the HCOO adsorbate on Ru(10-15) precovered with ethylcyclopentadienyl at an areal density of 1.8 nm⁻² (1.69 nm² cell) was studied in rev-vdW-DF2 (remark: this method missed its lab check on clean surfaces; the clean surface's cell may differ in width), where its E_ads − E_ads(clean surface), positive if weaker equals -0.12 eV.